DFT results

At the optB88-vdW//rev-vdW-DF2 level, Ta(CH3O)4(NH2)* dissociation into Ta(CH3O)3(NH2)* + CH3O* on the nitrogen-terminated (10-11) surface of ε-TaN (remark: this method puts whole depositions too far uphill; a bond is so stretched that an adsorbate may be little more than its pieces) shows a reaction energy at infinite separation of the adsorbed species of -1.33 eV. At the optB88-vdW//rev-vdW-DF2 level, the splitting of Al(CH2CHCH2)(C2H5)* into Al(CH2CHCH2)* and C2H5* on the Ni2Al3(10-11) surface with aluminum as the outermost layer (remark: this method puts whole depositions too far uphill) shows a reaction energy at infinite separation of the adsorbed species of -0.18 eV. At the r2SCAN on r2SCAN+rVV10 geometries level, the reaction Nb-O + HF → Nb-F + H-O of one molecule with one Nb-O bond in Nb2O5 in non-crystalline form (scission of one 1.88 Å bond chosen for its low-energy product, with 5 O around the attacked niobium and 2 Nb subtending 99° at the leaving oxygen) (remark: the same calculation in r2SCAN+rVV10 missed its lab check on reaction energies; a learned potential made the glass; other bonds change too; the search is unsure in glasses with a metal; the molecule splits at another bond first; the attacked bond doesn't fully break) shows a ΔE_rxn (vs. free molecule + empty glass, negative = favourable) of -1.50 eV. At the ωB97M-V//r2SCAN+rVV10 level, the ligand transfer F* + SiF3Cl → Cl* + SiF4, which hands Cl to a top Zn atom (originally bonded to 4 F and 1 O) on fluorinated wurtzite ZnO(10-10) with 11.9 F/nm² (1.34 nm² supercell) (remark: not checked against measurements; other bonds change too; the surface is metastable, as it has a lower form) shows an energy change from the separated reactants to the products as adsorbed, desorption not included of -0.95 eV. According to rev-vdW-DF2, the splitting of adsorbed SiHF into adsorbed SiH and one fluorine adatom on the silicon-terminated (210) face of HfSi (axis lengths b < c < a) (remark: not checked against measurements) has a reaction energy at infinite separation of the adsorbed species of -0.22 eV. According to optB88-vdW//rev-vdW-DF2, the reaction CH2C(CH)CH2* → CH2C(C)CH2* + H* on Al/Ru-terminated RuAl(110) (remark: not checked against measurements) has a reaction energy at infinite separation of the adsorbed species of 0.02 eV. According to RPBE//rev-vdW-DF2, Rh(CH2CHCH2)2* → Rh(CH2CHCH2)* + CH2CHCH2* on Rh(100) (remark: this method puts whole depositions too far uphill) has a reaction energy at infinite separation of the adsorbed species of -0.14 eV. According to RPBE//r2SCAN+rVV10, the ligand transfer Cl* + Hdmae → dmae* + HCl (dmae = 2-dimethylaminoethoxide), which hands dmae to a top Cu atom (originally bonded to 3 Cl) on (110) facet of CuCl (1.60 nm² supercell) (remark: not checked against measurements; the whole slab distorted, so it may not be the real surface) has an energy change from the separated reactants to the products as adsorbed, desorption not included of 1.91 eV and a reaction energy ΔE = E(separated products) − E(separated reactants), lowest-energy surface structure found of 1.11 eV. According to r2SCAN+rVV10//rev-vdW-DF2, the reaction Ni(acac)2* → Ni(CH3C(O)CHC(CH2)O)(acac)* + H* on Ni/Si-terminated NiSi(010) (axes b < a < c) (acac: acetylacetonate) (remark: this method puts whole depositions too far uphill) has a reaction energy at infinite separation of the adsorbed species of -0.70 eV. At the rev-vdW-DF2//r2SCAN+rVV10 level, the ligand transfer F* + Sn(acac)2 → acac* + SnF(acac), which hands acac to the added Zn atom (originally bonded to 5 F) on ZnF2(110) with a single ZnF2 unit added (1.65 nm² supercell) (remark: not checked against measurements) shows an overall reaction energy, separated reactants to separated products of -1.09 eV, an energy change from the separated reactants to the products as adsorbed, desorption not included of -1.37 eV and a desorption energy of the gaseous reaction product of 0.28 eV. According to rev-vdW-DF2, the reaction Al(CH3CH(CH2)CH3)3Cl* + Co(tmeda)Cl* → Co(CH3CH(CH2)CH3)(tmeda)Cl* + Al(CH3CH(CH2)CH3)2Cl* on Al/Co-terminated CoAl(110) (tmeda: tetramethylethylenediamine) (remark: this method puts whole depositions too far uphill; a bond is so stretched that an adsorbate may be little more than its pieces) has a reaction energy at infinite separation of the adsorbed species of -0.41 eV. According to r2SCAN+rVV10//rev-vdW-DF2, the reaction Hf(NH2)Br3* → Hf(NH2)Br2* + Br* on Hf/N-terminated HfN(100) (remark: this method puts whole depositions too far uphill) has a reaction energy at infinite separation of the adsorbed species of 0.59 eV. At the rev-vdW-DF2 level, adsorbed SiH2I2 → adsorbed SiH2I + adsorbed I on Co/Si-terminated CoSi(100) bearing 0.6 iPr-dad ligands per nm² (1.56 nm² cell, iPr-dad: 1,4-diisopropyl-1,4-diazabutadiene) (remark: not checked against measurements; an adsorbed state may be short-lived; it may split as it lands) shows a reaction energy at infinite separation of the adsorbed species of -0.71 eV. According to rev-vdW-DF2//r2SCAN+rVV10, the reaction Cl(g) + H* → HCl(g) (abstraction by a radical) at a surface Sn atom next to Ge on H-terminated Ge(001)-(2×1) (2.56 nm² supercell) (remark: not checked against measurements) has a reaction energy ΔE, separated reactants → separated products of -1.88 eV, an E_rxn with the gaseous product still adsorbed, relative to the separated reactants of -2.05 eV and an energy cost of desorbing the gaseous product from the surface of 0.17 eV. According to optB88-vdW//rev-vdW-DF2, CH3N(ads) → CH2N(ads) + H(ads) on Al/Cu-terminated θ-CuAl2(101) (remark: not checked against measurements) has a reaction energy at infinite separation of the adsorbed species of 0.55 eV. According to rev-vdW-DF2//r2SCAN+rVV10, the etch step *Al + *OH + HF(g) + HF(g) → *Al-F + HF(g) + H2O(g) (HF turning OH into H2O, with a second HF as the proton's relay) on hydroxylated α-Al2O3(0001), with 15.3 bridging OH per nm² (1.37 nm² cell) (remark: not checked against measurements; a surface atom is also pulled from its site) has an overall reaction energy, separated reactants to separated products of 1.41 eV and an energy change from the separated reactants to the products as adsorbed, desorption not included of -0.58 eV. According to rev-vdW-DF2 on r2SCAN+rVV10 geometries, the reaction Si-Si + HCl → Si-Cl + H-Si of one molecule with one Si-Si bond in hydrogenated a-Si containing 10 atomic percent hydrogen (represented by H12Si108) (one bond picked for low E_TS, r = 2.33 Å, attacked Si coordination: 4 Si, leaving Si coordination: 4 Si at 89°/111°/134° to the bond) (remark: the same calculation in r2SCAN+rVV10 missed its lab check on reaction energies; a learned potential made the glass; some cells of the glass have a lower form) has a ΔE_rxn (vs. free molecule + empty glass, negative = favourable) of -0.29 eV. According to r2SCAN+rVV10//rev-vdW-DF2, the reaction Mo(Cp)* → Mo(cyclo[CCHCHCHCH])* + H* on Si-terminated Mo5Si3(110) (remark: this method puts whole depositions too far uphill) has a reaction energy at infinite separation of the adsorbed species of 0.58 eV. According to RPBE//r2SCAN+rVV10, the etch step (*N)(*O)2Si(OH) + H2O(g) + H2O(g) → (*O)2Si(OH)2 + *NH + H2O(g) (H2O breaking the Si-N back bond, with a second H2O as the proton's relay) on amorphous Si2N2O terminated with 1.7 NH2, 3.4 OH and 3.4 NH groups per nm² (Si site with initial Si-O bond lengths of 1.62, 1.63 and 1.63 Å and Si-N of 1.71 Å, cleavage of the 1.71 Å bond, 1.18 nm² surface cell) (remark: not checked against measurements; its edge-sharing tetrahedra may be unusually reactive; one patch of a glass that a learned potential made; one site of one small amorphous model; the surface is metastable, as it has a lower form) has an overall reaction energy (isolated reactants to isolated products) of 0.32 eV, an energy of reaction from infinitely separated reactants to surface-bound products prior to desorption of 0.07 eV and an energy required to desorb the volatile reaction product of 0.25 eV. At the RPBE//r2SCAN+rVV10 level, the etch step (*Si)GeH3 + H(g) → *Si• + GeH4(g) (H• breaking the last Ge-Si back bond, from the Ge side; once the site has reacted with 2 H2) on H-terminated Si0.5Ge0.5(100)-(2×1) with one H per dimer atom (Ge centre, initial bonds to H/H/H/Si of 1.53/1.53/1.54/2.40 Å, 2.40 Å bond ruptured, surface supercell of 1.22 nm²) (remark: not checked against measurements; may include the relief of strain in an etched pit; one random arrangement of the alloy) shows an overall reaction energy (isolated reactants to isolated products) of -2.00 eV, an energy of reaction from infinitely separated reactants to surface-bound products prior to desorption of -1.81 eV and an energy required to desorb the volatile reaction product of -0.19 eV. At the rev-vdW-DF2 level, the reaction SiH2I2* → SiH2I* + I* on Si-terminated tetragonal MoSi2(112) precovered with 3.6 (Cp) per nm² (supercell area of 1.65 nm²) (remark: not checked against measurements; the layer rearranges into a higher form than its reference, and a lower one may exist; the search may have missed a lower arrangement of the layer) shows a reaction energy at infinite separation of the adsorbed species of 0.06 eV. At the r2SCAN+rVV10//rev-vdW-DF2 level, the conversion of adsorbed NiCl2 and adsorbed zinc into adsorbed NiCl and adsorbed ZnCl on Ni(111) (remark: this method puts whole depositions too far uphill) shows a reaction energy at infinite separation of the adsorbed species of 0.32 eV. At the rev-vdW-DF2 level, Br loss from adsorbed CH3Br to give CH3* and Br* on β-Mo2N(001) with Mo/N termination (remark: not checked against measurements) shows a reaction energy at infinite separation of the adsorbed species of -2.00 eV. According to r2SCAN on r2SCAN+rVV10 geometries, the reaction Al-O + HCl → Al-Cl + H-O of one molecule with one Al-O bond in Zr2Al2O7 in non-crystalline form (one scissile bond of 1.83 Å chosen for a low-energy product, 5 O around the attacked Al, 2 Al and 1 Zr around the leaving O at 111° and 127° to the scissile bond) (remark: the same calculation in r2SCAN+rVV10 missed its lab check on reaction energies; a learned potential made the glass; other bonds change too; the search is unsure in glasses with a metal; the molecule splits at another bond first; the attacked bond doesn't fully break) has a ΔE_rxn (vs. free molecule + empty glass, negative = favourable) of 0.27 eV.